Relaxed structures from a DFT study of these cases:
- RuO4 adsorbed on a full inhibitor layer of 1-octanethiol (bound by OctSH → C8H17S* + ½ H2; 5.7 per nm²) on bare Ru(0001)
- the reaction RuO4 → RuO3* + O* at a full inhibitor layer of 1-octanethiol (bound by OctSH → C8H17S* + ½ H2; 5.7 per nm²) on bare Ru(0001)
- the reaction RuO4 → RuO4* (between the inhibitors) at a full inhibitor layer of 1-octanethiol (bound by OctSH → C8H17S* + ½ H2; 5.7 per nm²) on bare Ru(0001)
- the reaction [C8H17S]* + RuO4 → [C8H17S]ORuO3* at a full inhibitor layer of 1-octanethiol (bound by OctSH → C8H17S* + ½ H2; 5.7 per nm²) on bare Ru(0001)
- RuO4 adsorbed on a full inhibitor layer of 1-octanethiol (bound by OctSH → C8H17S* + ½ H2; 5.7 per nm²), less one molecule per cell, on bare Ru(0001)
- the reaction RuO4 → RuO3* + O* at a full inhibitor layer of 1-octanethiol (bound by OctSH → C8H17S* + ½ H2; 5.7 per nm²), less one molecule per cell, on bare Ru(0001)

They can include metastable forms and reference structures, such as a clean host or a free molecule. Learned potentials proposed many of the starting structures, and made any amorphous part.

A slab (C72H153Ru100S9), relaxed in r2SCAN+rVV10 with the first 50 atoms held:
334
Lattice="13.485 0 0 -6.7425 11.6784 0 0 0 32.5" pbc="T T F"
Ru 0 1.557 6
Ru 2.697 1.557 6
Ru 5.394 1.557 6
Ru 8.091 1.557 6
Ru 10.788 1.557 6
Ru -1.349 3.893 6
Ru 1.348 3.893 6
Ru 4.045 3.893 6
Ru 6.742 3.893 6
Ru 9.439 3.893 6
Ru -2.697 6.229 6
Ru 0 6.229 6
Ru 2.697 6.229 6
Ru 5.394 6.229 6
Ru 8.091 6.229 6
Ru -4.046 8.564 6
Ru -1.349 8.564 6
Ru 1.348 8.564 6
Ru 4.045 8.564 6
Ru 6.742 8.564 6
Ru -5.394 10.9 6
Ru -2.697 10.9 6
Ru 0 10.9 6
Ru 2.697 10.9 6
Ru 5.394 10.9 6
Ru 1.348 0.779 8.126
Ru 4.045 0.779 8.126
Ru 6.742 0.779 8.126
Ru 9.439 0.779 8.126
Ru 12.136 0.779 8.126
Ru 0 3.114 8.126
Ru 2.697 3.114 8.126
Ru 5.394 3.114 8.126
Ru 8.091 3.114 8.126
Ru 10.788 3.114 8.126
Ru -1.349 5.45 8.126
Ru 1.348 5.45 8.126
Ru 4.045 5.45 8.126
Ru 6.742 5.45 8.126
Ru 9.439 5.45 8.126
Ru -2.697 7.786 8.126
Ru 0 7.786 8.126
Ru 2.697 7.786 8.126
Ru 5.394 7.786 8.126
Ru 8.091 7.786 8.126
Ru -4.046 10.121 8.126
Ru -1.349 10.121 8.126
Ru 1.348 10.121 8.126
Ru 4.045 10.121 8.126
Ru 6.742 10.121 8.126
Ru -0.004 1.546 10.242
Ru 2.704 1.564 10.228
Ru 5.396 1.552 10.244
Ru 8.089 1.561 10.235
Ru -1.352 3.9 10.24
Ru 4.048 3.897 10.239
Ru 9.442 3.89 10.234
Ru -2.695 6.235 10.237
Ru 0.01 6.232 10.222
Ru 2.686 6.236 10.233
Ru 8.1 6.238 10.245
Ru 4.044 8.57 10.241
Ru -5.398 10.896 10.232
Ru -2.701 10.905 10.246
Ru -0.005 10.903 10.232
Ru 5.388 10.904 10.226
Ru 10.789 1.557 10.26
Ru 1.359 3.9 10.264
Ru 6.759 3.897 10.26
Ru 5.407 6.245 10.265
Ru 1.335 8.545 10.278
Ru -4.058 8.558 10.271
Ru -1.33 8.554 10.284
Ru 6.753 8.556 10.253
Ru 2.704 10.9 10.264
Ru 1.382 0.79 12.288
Ru 4.076 0.759 12.315
Ru 6.754 0.801 12.295
Ru 9.449 0.759 12.325
Ru 12.136 0.8 12.312
Ru 0.002 3.083 12.294
Ru 2.699 3.127 12.321
Ru 5.386 3.139 12.304
Ru 8.113 3.121 12.323
Ru 10.803 3.119 12.314
Ru 1.408 5.441 12.324
Ru 4.074 5.422 12.289
Ru -1.341 5.455 12.284
Ru 6.728 5.483 12.326
Ru 9.453 5.452 12.287
Ru -2.684 7.781 12.307
Ru 2.751 7.795 12.315
Ru 5.402 7.783 12.325
Ru -4.014 10.127 12.31
Ru -1.327 10.139 12.3
Ru 1.356 10.135 12.293
Ru 4.06 10.146 12.331
Ru 6.768 10.139 12.283
Ru -0.023 7.827 12.605
Ru 8.13 7.77 12.617
S 2.679 1.546 14.043
S 0.003 5.981 14.032
S 8.022 1.568 14.066
S 12.068 2.344 14.141
S 5.357 4.638 14.129
S 3.931 8.657 14.111
S 7.961 9.554 14.113
S -0.215 9.522 14.195
S 9.385 6.607 14.251
H 7.978 4.954 15.301
H 10.799 0.78 15.45
H 3.819 5.976 15.425
H -2.003 8.472 15.44
H 12.538 0.444 15.517
H 3.464 4.243 15.536
H 6.583 0.44 15.603
C 11.784 1.23 15.603
H -1.207 4.781 15.642
C 4.26 4.991 15.595
H 2.383 9.766 15.557
H -1.982 10.227 15.63
C 7.134 1.381 15.682
H 6.413 2.204 15.69
C -0.602 5.687 15.746
C 8.458 5.86 15.675
H 2.28 8.007 15.711
H 6.585 8.399 15.676
C 2.971 8.855 15.692
C -1.358 9.33 15.652
H 1.486 0.383 15.751
C 2.028 1.333 15.76
C 7.204 9.294 15.775
H 1.304 2.145 15.875
H 7.679 6.577 15.944
H 6.53 10.144 15.905
H -1.277 6.521 15.954
H 1.034 4.615 16.645
H 10.063 4.765 16.588
H 3.766 0.502 16.714
H 3.708 2.256 16.748
H 8.747 0.545 16.82
C 3.089 1.355 16.843
C 0.446 5.523 16.829
C 9.394 5.597 16.839
H 1.157 6.358 16.814
H -4.599 8.37 16.76
C 8.058 1.397 16.881
C 11.9 1.98 16.914
H 8.678 2.302 16.861
H -0.653 2.561 16.92
H 5.608 3.979 16.924
C 5.055 4.926 16.883
H 5.815 5.716 16.875
H 0.044 8.309 16.923
C 3.839 8.902 16.93
C -5.291 9.204 16.919
C -0.582 9.209 16.945
H 4.5 9.775 16.889
H 11.083 2.707 16.999
H -3.444 6.47 16.995
H 4.49 8.019 16.962
H -4.673 10.11 16.951
H 0.114 10.054 17.027
H 12.691 0.3 17.995
H 8.041 4.399 18.031
H 10.951 0.484 18.149
C 11.894 1.045 18.119
C 4.201 5.061 18.138
C 8.643 5.312 18.134
H 3.621 5.992 18.098
H -2.154 8.312 18.124
H 6.602 0.466 18.171
C 2.437 1.312 18.222
C 7.275 1.334 18.188
H 3.464 4.248 18.172
H -0.98 4.627 18.169
C -0.257 5.452 18.184
H 2.294 8.11 18.205
H 6.82 8.131 18.18
C 2.994 8.957 18.2
C 7.44 9.036 18.234
C -1.481 9.179 18.175
H 2.368 9.859 18.185
H -2.135 10.062 18.172
H 1.772 0.438 18.282
H 1.782 2.189 18.33
H 6.622 2.214 18.261
H 7.926 6.124 18.31
H -0.856 6.363 18.312
H 6.73 9.866 18.346
H 10.224 4.334 19.226
H 4.051 0.384 19.312
H 4.088 2.137 19.342
H 1.227 4.36 19.313
C 9.557 5.196 19.346
H 8.784 0.355 19.372
C 3.411 1.273 19.392
C 8.163 1.261 19.422
C 12.097 1.779 19.438
H 8.864 2.107 19.419
H -0.439 2.332 19.4
H 5.684 4.139 19.395
C 5.052 5.039 19.402
C 0.655 5.295 19.392
H 5.751 5.886 19.381
H -3.27 6.075 19.387
H 1.4 6.101 19.402
H -4.465 8.132 19.391
H 4.463 8.039 19.477
H -0.007 8.272 19.455
C 3.822 8.931 19.476
C -5.167 8.971 19.474
C -0.683 9.137 19.471
H 4.503 9.791 19.489
H -4.549 9.877 19.535
H -0.03 10.019 19.519
H 11.31 2.535 19.557
H 12.877 0.1 20.529
H 8.152 4.189 20.634
H 11.142 0.322 20.699
H 6.663 0.424 20.72
C 12.097 0.864 20.652
C 2.687 1.266 20.732
C 7.374 1.262 20.723
H 3.557 4.227 20.719
H -0.863 4.488 20.683
C 4.253 5.076 20.695
C 8.791 5.083 20.656
C -0.133 5.307 20.696
H 8.106 5.936 20.742
H 3.627 5.977 20.714
H -0.725 6.231 20.745
H 6.89 7.91 20.684
H 2.279 8.084 20.714
H -2.179 8.182 20.688
C 7.491 8.828 20.746
C 2.968 8.94 20.736
C -1.546 9.079 20.722
H 2.328 9.833 20.737
H -2.24 9.93 20.729
H 2 0.407 20.767
H 2.048 2.158 20.795
H 6.758 2.17 20.771
H 6.763 9.648 20.797
H 10.356 4.171 21.822
H 4.237 0.325 21.9
H 8.853 0.262 21.929
C 3.604 1.222 21.945
H -0.202 2.133 21.925
H 4.294 2.077 21.917
H 5.776 4.153 21.909
H 1.315 4.275 21.915
C 5.133 5.044 21.938
C 9.686 5.038 21.886
C 0.722 5.199 21.95
H -3.142 5.918 21.892
H 5.819 5.902 21.92
C 8.249 1.18 21.966
C 12.321 1.602 21.964
H 8.967 2.012 21.962
H 1.452 6.019 21.969
H -4.437 7.998 21.984
H 4.425 8.009 22.021
H -0.033 8.232 21.999
C 8.312 8.811 22.026
C 3.781 8.9 22.021
C -0.733 9.078 22.01
H 4.463 9.759 22.047
H -0.106 9.979 22.044
H 11.552 2.377 22.08
H -4.589 9.739 22.096
H 6.308 11.581 23.049
H 11.326 0.177 23.221
C 12.296 0.688 23.18
H 8.254 4.097 23.183
H -0.819 4.392 23.206
C 8.902 4.982 23.19
C 4.344 5.054 23.239
C -0.104 5.222 23.229
H 8.227 5.844 23.236
H -0.709 6.137 23.247
H 6.891 7.718 23.209
H 2.244 8.034 23.247
H -2.205 8.1 23.229
H 2.144 0.381 23.281
H 6.735 0.374 23.26
C 2.834 1.235 23.26
C 7.45 1.206 23.261
H 2.202 2.131 23.289
H 6.841 2.119 23.287
H 3.661 4.195 23.251
H 3.702 5.943 23.264
C 7.455 8.657 23.276
C 2.917 8.901 23.275
C -1.591 9.009 23.265
H 6.699 9.45 23.296
H -2.302 9.844 23.263
H 2.263 9.781 23.261
H 10.452 4.088 24.415
C 9.793 4.96 24.423
H 8.914 0.212 24.517
H 4.352 0.299 24.498
C 8.327 1.135 24.503
C 3.735 1.202 24.486
C 12.543 1.423 24.49
H 0.032 1.92 24.482
H 9.032 1.971 24.53
H 4.413 2.06 24.495
H 5.87 4.137 24.481
H 1.334 4.221 24.508
C 5.231 5.025 24.476
C 0.739 5.138 24.493
H -3.052 5.846 24.462
H 5.89 5.896 24.508
C -0.774 9.029 24.549
H 1.436 5.978 24.559
H -4.477 7.885 24.58
H 4.372 7.997 24.606
H -0.081 8.184 24.585
C 8.263 8.685 24.565
C 3.73 8.881 24.562
H 4.378 9.759 24.63
H -0.178 9.943 24.621
H 11.784 2.191 24.657
H -4.686 9.633 24.669
H 12.521 0.744 25.345
H 9.207 4.928 25.344
H 3.157 1.224 25.412
H 7.735 1.167 25.42
H 4.641 5.018 25.395
H 0.118 5.146 25.391
H 7.625 8.564 25.443
H 3.086 8.871 25.445
H -1.413 8.976 25.433

A slab (C72H153O4Ru101S9), relaxed in r2SCAN+rVV10 with the first 50 atoms held:
339
Lattice="13.485 0 0 -6.7425 11.6784 0 0 0 35" pbc="T T F"
Ru 0 1.557 6
Ru 2.697 1.557 6
Ru 5.394 1.557 6
Ru 8.091 1.557 6
Ru 10.788 1.557 6
Ru -1.349 3.893 6
Ru 1.348 3.893 6
Ru 4.045 3.893 6
Ru 6.742 3.893 6
Ru 9.439 3.893 6
Ru -2.697 6.229 6
Ru 0 6.229 6
Ru 2.697 6.229 6
Ru 5.394 6.229 6
Ru 8.091 6.229 6
Ru -4.046 8.564 6
Ru -1.349 8.564 6
Ru 1.348 8.564 6
Ru 4.045 8.564 6
Ru 6.742 8.564 6
Ru -5.394 10.9 6
Ru -2.697 10.9 6
Ru 0 10.9 6
Ru 2.697 10.9 6
Ru 5.394 10.9 6
Ru 1.348 0.779 8.126
Ru 4.045 0.779 8.126
Ru 6.742 0.779 8.126
Ru 9.439 0.779 8.126
Ru 12.136 0.779 8.126
Ru 0 3.114 8.126
Ru 2.697 3.114 8.126
Ru 5.394 3.114 8.126
Ru 8.091 3.114 8.126
Ru 10.788 3.114 8.126
Ru -1.349 5.45 8.126
Ru 1.348 5.45 8.126
Ru 4.045 5.45 8.126
Ru 6.742 5.45 8.126
Ru 9.439 5.45 8.126
Ru -2.697 7.786 8.126
Ru 0 7.786 8.126
Ru 2.697 7.786 8.126
Ru 5.394 7.786 8.126
Ru 8.091 7.786 8.126
Ru -4.046 10.121 8.126
Ru -1.349 10.121 8.126
Ru 1.348 10.121 8.126
Ru 4.045 10.121 8.126
Ru 6.742 10.121 8.126
Ru -0.001 1.546 10.24
Ru 5.413 1.558 10.199
Ru 8.084 1.557 10.246
Ru 10.79 1.557 10.249
Ru -1.352 3.892 10.237
Ru 9.445 3.903 10.227
Ru -2.701 6.236 10.222
Ru 0.008 6.231 10.22
Ru 2.686 6.233 10.23
Ru -4.053 8.551 10.219
Ru 4.052 8.569 10.234
Ru -5.401 10.894 10.214
Ru -2.702 10.905 10.226
Ru 2.706 10.893 10.247
Ru 5.394 10.908 10.232
Ru 2.703 1.56 10.252
Ru 1.347 3.894 10.26
Ru 4.052 3.889 10.262
Ru 6.746 3.894 10.277
Ru 5.404 6.247 10.256
Ru 8.099 6.253 10.262
Ru -1.322 8.558 10.289
Ru 1.33 8.552 10.272
Ru 6.764 8.555 10.262
Ru -0.011 10.917 10.261
Ru 1.393 0.779 12.35
Ru 4.035 0.763 12.333
Ru 9.445 0.752 12.301
Ru 12.127 0.811 12.304
Ru -0.009 3.089 12.289
Ru 2.66 3.124 12.345
Ru 8.142 3.138 12.328
Ru 10.787 3.108 12.305
Ru 1.398 5.431 12.311
Ru 4.047 5.437 12.295
Ru -1.356 5.461 12.274
Ru 6.757 5.473 12.319
Ru 9.466 5.482 12.299
Ru -2.717 7.836 12.313
Ru 2.751 7.798 12.296
Ru 5.397 7.788 12.323
Ru 1.346 10.148 12.289
Ru 4.057 10.138 12.324
Ru 6.744 10.11 12.302
Ru -3.978 10.18 12.336
Ru 6.792 0.807 12.383
Ru 5.397 3.225 12.389
Ru -1.341 10.06 12.472
Ru 0.051 7.77 12.582
Ru 8.113 7.765 12.699
O 5.359 1.603 13.51
O -2.798 9.374 13.722
S -0.008 5.928 14.021
S 8.23 1.616 14.14
S 3.896 8.632 14.123
S 11.916 2.258 14.185
S 5.255 4.779 14.153
S 0.049 9.406 14.205
S 2.132 1.869 14.307
S 9.296 6.493 14.344
S 7.533 9.395 14.252
Ru -3.652 11.561 14.53
O -5.25 10.606 15.096
H 10.493 0.596 15.213
H 8.198 4.498 15.212
H 6.582 0.317 15.334
H -1.613 8.195 15.426
H 12.207 0.251 15.471
C 11.444 1.033 15.522
C 7.129 1.223 15.586
H 6.405 2.038 15.589
H 4.459 3.04 15.632
H 6.32 7.813 15.55
H 2.154 7.957 15.601
O 4.351 0.003 15.714
C 4.538 4.125 15.739
H -1.031 4.622 15.658
C 8.496 5.45 15.653
C 2.931 8.711 15.732
C -1.02 9.07 15.69
H 2.46 9.697 15.721
H -1.675 9.94 15.722
H 0.549 1.083 15.849
H 0.531 2.856 15.817
H 3.533 4.552 15.774
C -0.474 5.56 15.759
C 6.815 8.75 15.809
C 1.17 1.978 15.883
H 7.601 5.978 15.984
H -1.185 6.336 16.05
H 6.057 9.492 16.06
H 1.333 4.62 16.45
H 10.281 4.582 16.478
C 9.507 5.295 16.783
C 0.653 5.417 16.761
H 1.255 6.328 16.808
H 8.516 7.797 16.752
H 8.505 0.224 16.895
C 7.841 1.097 16.909
H 2.985 1.385 16.889
C 11.376 1.677 16.891
H 10.514 2.351 16.937
H 6.34 4.017 16.902
C 5.377 4.537 16.933
H 5.607 5.608 16.87
H -3.462 6.253 16.932
H 4.269 7.52 16.926
C 7.829 8.625 16.94
H 0.348 8.055 17.018
C 3.741 8.48 16.992
C -0.291 8.938 17
H -5.046 9.529 16.979
C 2.076 1.958 17.104
H 8.476 1.971 17.09
H -1.224 2.3 17.054
H 4.503 9.254 17.087
H 0.364 9.803 17.154
H 2.395 2.975 17.346
H 6.167 0.107 17.85
H 3.69 11.665 17.862
H 12.185 0.001 17.97
H 1.02 0.336 18.039
C 11.297 0.645 18.014
C 6.827 0.961 18.044
H 6.172 1.841 18.043
H 8.443 3.879 18.031
H -0.566 4.194 18.038
H -1.98 8.016 17.985
C 8.882 4.882 18.109
C 0.034 5.11 18.124
C -1.297 8.861 18.15
H -1.926 9.761 18.139
H 2.097 7.756 18.199
C 1.39 1.332 18.316
H 4.35 3.212 18.286
C 4.673 4.258 18.256
H 3.758 4.863 18.305
H 8.045 5.556 18.327
H 6.503 7.552 18.28
C 2.889 8.509 18.26
C 7.126 8.457 18.28
H 2.377 9.477 18.331
H -0.684 5.905 18.365
H 6.432 9.296 18.416
H 0.51 1.923 18.596
H 1.681 4.116 19.107
H 10.673 4.199 19.109
H 3.144 0.533 19.278
C 9.862 4.918 19.276
C 1.001 4.955 19.288
H -3.143 5.906 19.311
C 7.493 0.827 19.404
C 11.208 1.294 19.388
H 10.302 1.909 19.439
H 5.946 5.554 19.426
H 1.634 5.849 19.372
H 8.751 7.563 19.388
H 1.402 11.62 19.408
C 2.316 1.213 19.519
H 12.048 1.991 19.511
H 6.399 3.863 19.478
C 5.534 4.537 19.48
H 4.201 7.301 19.469
H 0.012 7.812 19.495
C 3.699 8.277 19.529
C 8.074 8.421 19.472
C -0.612 8.714 19.501
H -4.771 9.314 19.454
H 8.158 1.686 19.56
H 4.499 9.023 19.593
H 0.083 9.552 19.643
H 2.776 2.189 19.718
C 11.213 0.308 20.546
H -0.374 3.834 20.498
H 3.61 11.31 20.458
H 5.367 11.355 20.483
H -0.871 11.546 20.456
C 6.523 0.744 20.573
H 5.858 1.618 20.559
H 8.723 3.645 20.588
C 9.184 4.642 20.611
C 0.251 4.733 20.595
H -2.256 7.804 20.556
H -5.601 11.445 20.612
H 8.352 5.347 20.739
H -0.453 5.563 20.748
C -1.565 8.648 20.685
H -2.195 9.548 20.703
C 1.604 0.749 20.783
H 4.268 3.394 20.789
C 4.762 4.375 20.781
H 3.952 5.115 20.817
H 6.647 7.485 20.781
H 2.065 7.582 20.754
C 2.859 8.338 20.797
C 7.316 8.356 20.791
H 2.34 9.306 20.842
H 6.656 9.231 20.868
H 0.776 1.44 20.997
H 1.824 3.748 21.694
H 10.921 4.006 21.719
C 1.136 4.594 21.824
C 10.108 4.735 21.817
H -2.894 5.721 21.832
H -3.449 11.595 21.834
C 7.243 0.674 21.913
C 11.18 1 21.902
H 1.771 5.485 21.924
H 1.18 11.488 21.916
C 2.519 0.679 21.998
H 7.886 1.558 22.019
H 10.288 1.639 21.962
H 12.042 1.676 21.981
H 6.41 3.732 22.007
C 5.623 4.498 22.029
H 6.148 5.463 22.023
H 4.205 7.189 22.027
H 8.858 7.417 21.964
H -0.216 7.603 21.998
C 8.201 8.294 22.026
C -0.832 8.512 22.013
H -4.617 9.167 22.045
H 3.057 1.632 22.099
C 3.672 8.149 22.069
H 4.451 8.919 22.117
H -0.125 9.345 22.123
H -0.296 3.507 22.995
H 3.576 11.056 23.013
H 5.33 11.071 23.008
H -1.066 11.379 23.016
C 11.19 0.04 23.082
C 6.314 0.588 23.114
H 5.633 1.448 23.108
H 8.899 3.523 23.116
C 0.327 4.404 23.1
C 9.375 4.512 23.134
H -2.457 7.635 23.109
H -0.375 5.24 23.205
H 8.553 5.234 23.213
C -1.758 8.471 23.219
H -2.38 9.375 23.225
H -5.495 11.113 23.207
C 1.78 0.389 23.297
H 4.271 3.418 23.3
C 4.822 4.367 23.317
H 4.056 5.151 23.344
H 2.087 7.397 23.314
H 6.726 7.369 23.284
C 2.829 8.205 23.336
C 7.396 8.237 23.319
H 2.248 9.136 23.341
H 1.006 1.153 23.442
H 6.737 9.112 23.369
H 1.875 3.445 24.278
H 11.073 3.872 24.322
C 7.071 0.537 24.434
C 11.187 0.755 24.425
C 1.183 4.288 24.353
C 10.278 4.62 24.355
H -2.728 5.602 24.405
H -3.277 11.257 24.399
C 2.702 0.355 24.508
H 10.305 1.393 24.524
H 12.069 1.393 24.53
H 1.782 5.19 24.506
C -1.013 8.349 24.54
H 1.008 11.359 24.462
H 3.226 1.308 24.628
H 7.678 1.437 24.569
H 6.428 3.635 24.574
C 5.684 4.436 24.569
H 6.227 5.385 24.621
H 4.24 7.185 24.632
H 8.9 7.286 24.562
H -0.408 7.438 24.566
C 3.661 8.113 24.607
C 8.259 8.172 24.571
H -4.575 9.047 24.643
H 4.372 8.942 24.665
H -0.337 9.196 24.687
H 0.57 4.14 25.245
H 11.184 0.051 25.26
H 6.396 0.458 25.288
H 9.719 4.475 25.282
H 2.153 0.156 25.43
H -1.699 8.318 25.389
H 5.085 4.344 25.477
H 3.038 8.142 25.502
H 7.65 8.133 25.476
